First-principles data

rev-vdW-DF2 gives *RuOF → *RuO + *F on Ru(0001) predosed with nitrogen to 5.9 atoms nm⁻² (1.02 nm² cell) (remark: the barrier may be too high, as the path starts above the reactants' lowest state) a d(Ru–F) at the transition state for the bond being cleaved of 2.60 Å, a TS imaginary mode frequency with a frozen slab (absolute value) of 24 cm⁻¹, a net Bader charge of the adsorbate at the transition state of -0.55 e and a zero-point energy correction to the forward activation energy of -0.01 eV.